tetragonal BiZr2Sc (I-4, #82)
functional: r2SCAN+rVV10
bulk modulus B: 86 GPa

tetragonal RuSrP (P4/nmm, #129)
functional: r2SCAN+rVV10
bulk modulus B: 47 GPa

Heusler GaVRu2
functional: PBEsol
bulk modulus B: 264 GPa

monoclinic Mg3SeS2 (Cc, #9)
functional: r2SCAN+rVV10
bulk modulus B: 57 GPa

monoclinic Sn3AgSr3 (C2/m, #12)
functional: PBEsol
bulk modulus B: 41 GPa

trigonal Zr6CO2 (P-31m, #162)
functional: r²SCAN
bulk modulus B: 166 GPa

Mg3ZnO4 (Cm)
functional: r²SCAN
bulk modulus B: 130 GPa

monoclinic Gd5Te7 (C2/m, #12)
functional: r²SCAN
bulk modulus B: 34 GPa

orthorhombic TiPb3O5 (Pmmn, #59)
functional: r²SCAN
bulk modulus B: 41 GPa

orthorhombic AgSbS (Pnma, #62)
functional: r2SCAN+rVV10
bulk modulus B: 50 GPa

orthorhombic Sc3SbTe2 (Cmcm, #63)
functional: r2SCAN+rVV10
bulk modulus B: 70 GPa

orthorhombic chromium sulfide chloride (Pmmn, #59)
functional: r2SCAN+rVV10
bulk modulus B: 37 GPa

trigonal FeMn4Ge3 (P-31m, #162)
functional: r²SCAN
bulk modulus B: 108 GPa

tetragonal PtScLa (P4/nmm, #129)
functional: r2SCAN+rVV10
bulk modulus B: 82 GPa

La3PtSn3 (C2/m)
functional: r²SCAN
bulk modulus B: 69 GPa

Sc2NS (P63/mmc)
functional: r²SCAN
bulk modulus B: 149 GPa